Computed values

crystal & symmetry & system & functional & remark & result \\
\hline
Pb2GeTeSe2 & P3m1 & (11-20) surface plane & r²SCAN & on (11−20), C next to Pb, H to Ge & DFT-r2SCAN reaction barrier for CH4 dissociation from the adsorbed molecular precursor 2.31 eV; r2SCAN CH4(g) dissociative chemisorption barrier 2.212 eV; E_ads(dissociated CH4, adjacent fragments, r2SCAN) 1.56 eV; energy of the CH4 dissociation transition state with the r2SCAN functional 2.21 eV \\
zinc-blende GaAs & F-43m & (110) surface & r²SCAN & on (110), C next to Ga, H to As & DFT-r2SCAN reaction barrier for CH4 dissociation from the adsorbed molecular precursor 1.82 eV; r2SCAN CH4(g) dissociative chemisorption barrier 1.737 eV; E_ads(dissociated CH4, adjacent fragments, r2SCAN) 0.33 eV; energy of the CH4 dissociation transition state with the r2SCAN functional 1.74 eV \\
InAsSe & Pnma & (001) surface & r²SCAN & on (001), C next to In, H to Se & DFT-r2SCAN reaction barrier for CH4 dissociation from the adsorbed molecular precursor 2.77 eV; r2SCAN CH4(g) dissociative chemisorption barrier 2.709 eV; E_ads(dissociated CH4, adjacent fragments, r2SCAN) 1.87 eV; energy of the CH4 dissociation transition state with the r2SCAN functional 2.71 eV \\
MgZnGe & Pnma & (100) surface & r²SCAN & on (100), C next to Mg, H to Ge and Mg & DFT-r2SCAN reaction barrier for CH4 dissociation from the adsorbed molecular precursor 1.46 eV; r2SCAN CH4(g) dissociative chemisorption barrier 1.368 eV; energy of the CH4 dissociation transition state with the r2SCAN functional 1.37 eV \\
Sn5Mg9 & P63/m & (10-12) surface plane & r²SCAN & on (10−12), C next to Mg, H to Mg and Sn & DFT-r2SCAN reaction barrier for CH4 dissociation from the adsorbed molecular precursor 1.70 eV; r2SCAN CH4(g) dissociative chemisorption barrier 1.61 eV; E_ads(dissociated CH4, adjacent fragments, r2SCAN) 0.84 eV; energy of the CH4 dissociation transition state with the r2SCAN functional 1.61 eV \\
HfAs2 & Pnma & (210) surface & r²SCAN & on (210), C next to Hf, H to As and Hf & DFT-r2SCAN reaction barrier for CH4 dissociation from the adsorbed molecular precursor 1.09 eV; r2SCAN CH4(g) dissociative chemisorption barrier 0.804 eV; energy of the CH4 dissociation transition state with the r2SCAN functional 0.80 eV \\
Ni3Ta2 & P4/nmm & (110) surface plane & r²SCAN & on (110), C next to Ta, H to Ni and Ta & DFT-r2SCAN reaction barrier for CH4 dissociation from the adsorbed molecular precursor 0.62 eV; r2SCAN CH4(g) dissociative chemisorption barrier 0.396 eV; energy of the CH4 dissociation transition state with the r2SCAN functional 0.40 eV \\
Ga4ZnAs4S & R3m & (11-20) surface plane & r²SCAN & on (11−20), C next to Ga, H to As & DFT-r2SCAN reaction barrier for CH4 dissociation from the adsorbed molecular precursor 1.73 eV; r2SCAN CH4(g) dissociative chemisorption barrier 1.649 eV; E_ads(dissociated CH4, adjacent fragments, r2SCAN) 0.23 eV; energy of the CH4 dissociation transition state with the r2SCAN functional 1.65 eV \\
ordered InAs0.5P0.5 & P-4m2 & (112) surface plane & r²SCAN & on (112), C next to In, H to P & DFT-r2SCAN reaction barrier for CH4 dissociation from the adsorbed molecular precursor 1.68 eV; r2SCAN CH4(g) dissociative chemisorption barrier 1.578 eV; E_ads(dissociated CH4, adjacent fragments, r2SCAN) 0.22 eV; energy of the CH4 dissociation transition state with the r2SCAN functional 1.58 eV \\
ordered BeTe0.75Se0.25 & P-4m2 & (114) surface plane & r²SCAN & on (114), C next to Be, H to Be and Te & DFT-r2SCAN reaction barrier for CH4 dissociation from the adsorbed molecular precursor 1.59 eV; r2SCAN CH4(g) dissociative chemisorption barrier 1.518 eV; energy of the CH4 dissociation transition state with the r2SCAN functional 1.52 eV \\
CuKTe & P63/mmc & (11-24) surface plane & r²SCAN & on (11−24), next to Cu & DFT-r2SCAN reaction barrier for CH4 dissociation from the adsorbed molecular precursor 1.69 eV; r2SCAN CH4(g) dissociative chemisorption barrier 1.525 eV; E_ads(dissociated CH4, adjacent fragments, r2SCAN) 1.52 eV; energy of the CH4 dissociation transition state with the r2SCAN functional 1.52 eV \\
SnPd3Sc2 & P-3m1 & (11-20) surface plane & r²SCAN & on (11−20), C next to Sc, H to Pd and Sc & DFT-r2SCAN reaction barrier for CH4 dissociation from the adsorbed molecular precursor 0.77 eV; r2SCAN CH4(g) dissociative chemisorption barrier 0.557 eV; energy of the CH4 dissociation transition state with the r2SCAN functional 0.56 eV \\
monoclinic Ga2S3 & - & (010) surface plane & r²SCAN & on (010), C next to Ga, H to S & DFT-r2SCAN reaction barrier for CH4 dissociation from the adsorbed molecular precursor 0.95 eV; r2SCAN CH4(g) dissociative chemisorption barrier 0.83 eV; E_ads(dissociated CH4, adjacent fragments, r2SCAN) -0.11 eV; energy of the CH4 dissociation transition state with the r2SCAN functional 0.83 eV \\
Y5Ge6 & Cmmm & (010) surface plane & r²SCAN & on (010), C next to Y, H to Ge and Y & DFT-r2SCAN reaction barrier for CH4 dissociation from the adsorbed molecular precursor 1.45 eV; r2SCAN CH4(g) dissociative chemisorption barrier 1.173 eV; E_ads(dissociated CH4, adjacent fragments, r2SCAN) 0.63 eV; energy of the CH4 dissociation transition state with the r2SCAN functional 1.17 eV \\
Sn4Cu4Pr3 & Immm & (011) surface plane & r²SCAN & on (011), C next to Pr, H to Pr and Sn & DFT-r2SCAN reaction barrier for CH4 dissociation from the adsorbed molecular precursor 1.64 eV; r2SCAN CH4(g) dissociative chemisorption barrier 1.382 eV; E_ads(dissociated CH4, adjacent fragments, r2SCAN) 1.04 eV; energy of the CH4 dissociation transition state with the r2SCAN functional 1.38 eV \\
SnNi6Y12 & Im-3 & (111) surface plane & r²SCAN & on (111), C next to Y, H to Ni and Y & DFT-r2SCAN reaction barrier for CH4 dissociation from the adsorbed molecular precursor 0.83 eV; r2SCAN CH4(g) dissociative chemisorption barrier 0.643 eV; E_ads(dissociated CH4, adjacent fragments, r2SCAN) -1.12 eV; energy of the CH4 dissociation transition state with the r2SCAN functional 0.64 eV \\
Ga3CuEr3 & C2/m & (20-1) surface plane & r²SCAN & on (20−1), C next to Er, H to Er and Ga & DFT-r2SCAN reaction barrier for CH4 dissociation from the adsorbed molecular precursor 1.07 eV; r2SCAN CH4(g) dissociative chemisorption barrier 0.867 eV; E_ads(dissociated CH4, adjacent fragments, r2SCAN) 0.13 eV; energy of the CH4 dissociation transition state with the r2SCAN functional 0.87 eV \\
full-Heusler Fe2NbGa & Fm-3m & (110) surface & r²SCAN & on (110), next to Fe and Nb & DFT-r2SCAN reaction barrier for CH4 dissociation from the adsorbed molecular precursor 0.76 eV; r2SCAN CH4(g) dissociative chemisorption barrier 0.64 eV; E_ads(dissociated CH4, adjacent fragments, r2SCAN) -0.40 eV; energy of the CH4 dissociation transition state with the r2SCAN functional 0.64 eV \\
Zn4Mg6Ba & P-6m2 & (10-10) surface plane & r²SCAN & on the Ba side of (10−10), C next to Ba, H to Ba and Zn & DFT-r2SCAN reaction barrier for CH4 dissociation from the adsorbed molecular precursor 1.23 eV; r2SCAN CH4(g) dissociative chemisorption barrier 1.097 eV; energy of the CH4 dissociation transition state with the r2SCAN functional 1.10 eV \\
Tb3Cu4Sn2Ge2 & Immm & (121) surface & r²SCAN & on (121), C next to Tb, H to Ge and Tb & DFT-r2SCAN reaction barrier for CH4 dissociation from the adsorbed molecular precursor 1.47 eV; r2SCAN CH4(g) dissociative chemisorption barrier 1.169 eV; energy of the CH4 dissociation transition state with the r2SCAN functional 1.17 eV \\
Ni5PrB2 & Immm & (103) surface plane & r²SCAN & on (103), next to Ni & DFT-r2SCAN reaction barrier for CH4 dissociation from the adsorbed molecular precursor 0.81 eV; r2SCAN CH4(g) dissociative chemisorption barrier 0.54 eV; energy of the CH4 dissociation transition state with the r2SCAN functional 0.54 eV \\
Na7Al2Sb5 & P21/m & (100) surface & r²SCAN & on (100), C next to Na, H to Na and Sb & DFT-r2SCAN reaction barrier for CH4 dissociation from the adsorbed molecular precursor 1.61 eV; r2SCAN CH4(g) dissociative chemisorption barrier 1.507 eV; energy of the CH4 dissociation transition state with the r2SCAN functional 1.51 eV \\
Ga2CuEu & Cmcm & (010) surface plane & r²SCAN & on (010), C next to Eu, H to Eu and Ga & DFT-r2SCAN reaction barrier for CH4 dissociation from the adsorbed molecular precursor 0.88 eV; r2SCAN CH4(g) dissociative chemisorption barrier 0.692 eV; E_ads(dissociated CH4, adjacent fragments, r2SCAN) 0.10 eV; energy of the CH4 dissociation transition state with the r2SCAN functional 0.69 eV \\